DFT results

At the LDA level, Ta₄W₄TiRu (space group P1̄, No. 2) (remark: doubtful: it includes the strain energy of another functional's geometry) shows a ΔE_mix vs. C2/m Ta₂W₂Ru and C2/m Ta₂W₂Ti of -82.45 meV per atom.